DFT results

gas-phase DEA pathway of Ga(NH$_{2}$)$_{3}$ with Ga(NH$_{2}$)$_{2}$⁻ as the ionic fragment and NH$_{2}$ as the neutral fragment by B2GP-PLYP-D3(BJ)//ωB97X-D3(BJ) (remark: not checked against measurements) -> minimum energy thermochemically required for the reaction at 0 K 2.40 eV
H at an interstitial site in amorphous In-Ga-Zn oxide (In:Ga:Zn = 4:2:3 at. ratio), mean over sites, Fermi level at the conduction band minimum, against ½H$_{2}$ by DD-PBE0 (remark: a learned potential made the glass; not checked against measurements; some of its traps are shallow in r2SCAN, and may ionise in a larger cell) -> charged-state formation energy (q = -1) 0.39 eV
Pt(MeCp)Me3 adsorbed on bare Co(0001), coverage 1.19 per nm², intact by r2SCAN+rVV10 (remark: this method missed its lab check; at best metastable, as a reacted form is lower in r2SCAN+rVV10) -> adsorption energy E$_{ads}$ (negative = exothermic) -1.14 eV
MgO(100) (clean surface), O atom (in CHO2; bonded to C, and to Mg of the surface; accepting an H bond from O; one of 2 alike) of reacted HCOOH (split into CHO2 (on Mg) and H (on O)), areal coverage of 0.71 per square nanometer by r2SCAN+rVV10 (remark: other products may be lower) -> r(O-C) 1.25 angstrom, adsorbate–substrate bond distance d(O–Mg) 2.08 angstrom, H···A distance as acceptor A in O–H···A 2.24 angstrom, vertical distance above the highest heavy atom of the adsorbate-free surface 2.2 angstrom